HSE06 predicts that VMnSe5 (P2_1/m) has a density of states N(E) averaged over approximately E_F ± 0.4 eV of 0.146 states/eV per atom, a spin polarization near the Fermi level of 89.77 % and a highest spin moment of any atom of 3.699 Bohr magnetons.
BEEF-vdW gives MgLa2 (I4/mmm) (at 6 GPa) a volume of 28.6 Å^3/atom.
SevenNet-0+D3(BJ) (machine-learned potential) predicts that NaAlS2 (P-3m1) has a min. optical phonon freq. at Γ (imag. as negative) of 127.1 cm⁻¹.
PBEsol gives Co5Ni3 (Cmmm) (+1.5% uniaxial deformation along [100]) a magnetic moment of 1.25 Bohr magnetons per atom.
PET-OMAD-S (machine-learned potential) gives ordered In0.5Al3.5NP3 (Pmm2) a Debye temperature from elastic constants of 493.8 K.
HSE06 predicts that ZrFe2In (P4/mmm) has a magnetic moment of 0.91 Bohr magnetons per atom.
PBEsol gives MnFe2Ni (P4/mmm) (remark: doubtful; without LO-TO splitting) a maximum zone-center phonon frequency (no LO-TO splitting) of 283 cm⁻¹.
PBEsol predicts that Ta4Mo3 (R3m) has a volume of 16.5 Å^3/atom.
DSH predicts that BaMg2Si2O7 (C2/c) (+4.5% biaxial strain in (001), no Poisson relaxation) has a calculated band gap E_g of 8.22 eV.
HISS predicts that R-phase bismuth ferrite (-2% equibiaxial strain in (11-20)) has an average electron effective mass of 1.36 m_e.
PET-OMat-S (machine-learned potential) gives BeNaAgSiSe4 (I-4) (I-4 atomic arrangement with 33% mixed pairs) a volume of 23.8 Å^3/atom.
WC gives SrMoS3 (Pm-3m) (P = 6 GPa) a volume of 19.9 Å^3/atom.